Simulation summary

Formula, Symmetry, Case, Theory, Remark, Result
InAl7N8, Cm, "Ti on Al's site, an ordered alloy, on the 4b site with 4 N neighbours at a mean 1.90 Å", r2SCAN with HSE06 band edges, this method missed its lab check, highest thermodynamically stable charge state 1 e; q_min (lowest stable charge state) 0.00 e
ferroelectric lithium tantalate, "R3c, No. 161", P(i) defect, DD-RSH-CAM, a lower state may be missing; this method missed its lab check, highest thermodynamically stable charge state 5 e; q_min (lowest stable charge state) -3 e
Y_Mo defect in a free-standing 2H-MoTe2 monolayer, -, -, HSE06 hybrid DFT, -, q_max (stable charge states) 0.00 e; q_min (stable charge states) -2 e
ZrO2 (zirconia), "P42/nmc, No. 137", Zn(i) defect, DD-RSH-CAM, a further charge may be stable; a lower state may be missing; this method missed its lab check, highest thermodynamically stable charge state 2 e; q_min (lowest stable charge state) 0.00 e